First-principles data

1. ordered W0.5Mo0.5Sb (P-6m2, #187): GGA-PBE bulk modulus K 146 GPa